First-principles data

PBE+D3(BJ) run on Ta2NiS5 [Cmcm], sheet, 1 layer finished: work function Φ = 5.49 eV
DFT (PBEsol) run on AuCuSb2 [P-3m1], (10-10) surface, 11.1 Å film finished: work function Φ = 4.42 eV
revPBE run on Ta₂WSi₆, (001) surface slab, t_film ≈ 13 Å, surface ∥ parent {0001}_hex finished: work function Φ = 3.87 eV
DFT (PBEsol) run on MgFeF₄(010) surface [Cmmm], d_slab = 6.8 Å finished: work function Φ = 4.57 eV
DFT (LDA) run on NaTl-type LiZn(111) surface, d_slab = 3.6 Å finished: work function Φ = 3.10 eV
DFT (PBE) run on Zr₂CSe(112̄0) surface [R3̄m], d_slab = 6.9 Å finished: work function Φ = 3.42 eV
hybrid DFT (HSE06) run on trigonal Te [P3121], (10-11) surface, 8.4 Å film finished: work function Φ = 5.31 eV [experiment: Te (P3121): work function = 4.7 eV (polycrystal, preferred literature value)]
DFT (LDA) run on CoNiGeSi(001) surface [P2₁/m], d_slab = 11.7 Å finished: work function Φ = 4.40 eV
DFT (PBE) run on TaNiAl₂(100) surface [I4̄m2], d_slab = 7.6 Å finished: work function Φ = 4.13 eV
PW91 run on copper (Cu) [Fm3̄m], (001) facet, d_slab = 8.9 Å finished: work function Φ = 4.33 eV [experiment: work function = 4.6 eV (single crystal, (001) face)]
DFT (PBEsol) run on cupric selenide (CuSe), (110) surface slab, thickness ≈ 8 Å, O substituted for the outermost Se finished: work function Φ = 5.60 eV
revPBE run on Ge₂SSe, neutral selenium-on-germanium antisite (next to 1 S and 2 Se) in a sheet, 32-atom simulation cell (remark: doubtful) finished: work function Φ = 3.69 eV
DFT (LDA) run on hexagonal iron monogermanide(101̄0) surface, d_slab = 5.7 Å finished: work function Φ = 4.26 eV
DFT (PBE) run on CaSi, (001) film, about 10 Å thick finished: work function Φ = 3.45 eV
DFT (PBEsol) run on HfTa₂C₃(001) surface [Cmcm], d_slab = 4.5 Å finished: work function Φ = 3.19 eV
DFT (r2SCAN) run on HfZrN₂(112̄0) surface [P6̄m2], d_slab = 6.3 Å finished: work function Φ = 3.92 eV
DFT (PBEsol) run on TiCo₃, (111) surface slab, thickness ≈ 8 Å, Pt substituted for the outermost Co finished: work function Φ = 5.40 eV
DFT (LDA) run on AlCu [P-6m2], (11-20) surface, 5.5 Å film finished: work function Φ = 4.20 eV
DFT (LDA) run on ZrGeSi(110) surface [F222], d_slab = 8.9 Å finished: work function Φ = 4.16 eV
DFT (r2SCAN) run on WMo6 [C2/m], (001) surface, 10.4 Å film finished: work function Φ = 3.80 eV
DFT (r2SCAN) run on fluorite-type nickel disilicide(111) surface, d_slab = 15.7 Å finished: work function Φ = 4.71 eV [experiment: NiSi2 (Fm-3m): work function = 5.03 eV]
DFT (PBEsol) run on SrAgCuSi(112̄0) surface [R3m], d_slab = 6.3 Å finished: work function Φ = 1.87 eV
DFT (PBEsol) run on columbium carbide (NbC), (110) surface slab, thickness ≈ 13 Å, W substituted for the outermost Nb finished: work function Φ = 4.83 eV
DFT (PBE) run on Ru₂Pt(001) surface [Immm], d_slab = 16.5 Å finished: work function Φ = 4.36 eV
PW91 run on Pt₃In₂(0001) surface [P6₃/mmc], d_slab = 20.6 Å finished: work function Φ = 4.81 eV
DFT (r2SCAN) run on CaZrSi2 [Amm2], (010) surface, 4.1 Å film finished: work function Φ = 3.62 eV
DFT (r2SCAN) run on PtCdSb3 [I4mm], sheet, 2 layers (remark: doubtful) finished: work function Φ = 4.53 eV
revPBE run on TiSiGe(001) surface [P2/c], d_slab = 8.4 Å finished: work function Φ = 3.64 eV
AM05 run on nickel monohydride (NiH), (001) surface slab, thickness ≈ 7 Å, V substituted for the outermost Ni finished: work function Φ = 4.13 eV
DFT (PBEsol) run on Ti3CN2 [C2/m], (100) surface, 4.5 Å film finished: work function Φ = 3.82 eV
DFT (LDA) run on RhAuPb4 [I422], (100) surface, 7.1 Å film finished: work function Φ = 3.70 eV
DFT (PBE) run on MgLa6In [Cm], (010) surface, 9.4 Å film finished: work function Φ = 2.79 eV